HfZrO4 (HZO) (Pc), C_O center, polar o-phase, alternating Hf/Zr (001) layers, q = -2, 4-coordinate O site, defect point group C1 by RPBE at r²SCAN's lattice => average distance between the defect C atom and 2 neighboring Hf atoms 2.118 Å